Simulation summary

Formula; Symmetry; Case; experiment; Functional; Remark; Result
mercury zinc telluride HgZnTe₂; R3m; -; -; PBEsol; -; energy relative to the Pm structure -181.2 meV/atom
intermetallic Co₃Ni; Pm3̄m; -; -; r2SCAN; -; computed band gap 0.00 eV
Nb1 O8 Si1 Zr2; Cmmm; -; -; SevenNet-l3i5 (machine-learned potential); -; formation energy -2.81 eV/atom
Ni1 P2 Se6 Si1; C2; -; -; rev-vdW-DF2; -; net magnetic moment 0.13 μB/atom
intermetallic AuCuSn₂; P6̄m2; -; -; RPBE; doubtful: it includes the strain energy of another functional's geometry; formation energy -0.01 eV/atom
chalcopyrite AgGaS₂; -; started as I-42d; band gap 2.63 eV (chalcopyrite, direct); HSE06@PBE; -; computed smallest direct gap 2.019 eV
gallium aluminum nitride GaAlN₂; P3m1; -; -; GW (G₀W₀@PBE); -; computed smallest direct gap 4.103 eV
zirconium tungsten oxide ZrWO₅; Pm; -1% biaxial strain in the (001) plane; -; PBEsol; -; volume 13.5 Å³/atom
Ge1 Pb7 Sn4; Cm; -; -; r2SCAN; -; volume 38.0 Å³/atom
tin oxide SnO₂; P3₁21; -; -; PBE; doubtful; hole mass (harmonic mean over directions) 7.085 m_e
lithium vanadium fluoride LiVF₄; I4₁/a; spins alternating (001) planes; -; PBEsol; -; volume 9.5 Å³/atom
titanium molybdenum silicide Ti₃Mo₃Si₅; Cm; -; -; PBEsol; -; density of states within about 0.4 eV of the Fermi level 0.643 states/eV per atom
Cu3 S2 Se1; P6̄m2; -4.5% biaxial strain in the (0001) plane; -; LDA; -; "density of states within about 0.4 eV of the Fermi level 0.250 states/eV per atom; energy relative to the unstrained cell 57.60 meV/atom; mean in-plane stress, positive in tension -13.02 GPa"
TiCo6Ge6; P6/mmm; +1% biaxial strain in the (11-20) plane; -; PBEsol; -; strain normal to the (11-20) plane -0.668 %
Ag1 P2 Sb1 Se6; C2; -; -; r²SCAN+rVV10; -; computed band gap 1.24 eV
intermetallic MnFePdNi₅; Amm2; -3% biaxial strain in the (001) plane; -; PET-OMat-S (machine-learned potential); -; volume 11.5 Å³/atom
Pt2 S4 Se1 Te3 Ti2; -; nanosheet, on the lattice of Sn2Pt2S4Te3Se; -; PBEsol; doubtful; density of states within about 0.2 eV of the Fermi level 0.286 states/eV per atom
niobium chromium arsenide Nb₆CrAs₄; C2/m; -; -; PBE; -; "lattice constant a 15.34 Å; lattice constant b 3.526 Å; lattice constant c 14.32 Å; β of the conventional cell 104.4 °"
rubidium thorium fluoride Rb₂ThF₆; P6̄2m; -; -; HSE06; -; computed band gap 8.79 eV
aluminum gallium phosphide AlGa₂P₃; P3m1; on the lattice of AlGa2As3; -; r2SCAN; -; bulk modulus 52 GPa
Pb1 S1 Se1 Sn1; Amm2; -; -; GLLB-SC; -; computed smallest direct gap 1.413 eV
As1 Mn3 Ni3 P2; P6̄2m; -; -; PBE; not the ground state; formation energy -0.43 eV/atom
lead hafnium titanium oxide Pb₂HfTiO₆; P4mm; -; -; SCAN; -; mean electron effective mass 0.87 m_e
Hf2TiSiO8; Cmm2; +1% biaxial strain in the (100) plane; -; PBE; -; "longest distance from Si to its first shell of neighbours 1.948 Å; strain normal to the (100) plane -0.331 %"